hexagonal LaNiGa (space group P6_3/mmc), (11-20) slab, t_film = 8.5 Å
functional: r²SCAN
work function: 3.6 eV

orthorhombic IrRh (space group Pmmn), (110) slab, t_film = 8.8 Å
functional: v2-sregTM
work function: 5.4 eV